First-principles data

According to DFT (r2SCAN), BaSiTeSe₂ (011) [No. 62] has a surface energy of 0.3 J/m². At the DFT (r2SCAN) level, the (110) surface of Rb3BO4 [P21/c] shows a surface energy of 0.3 J/m².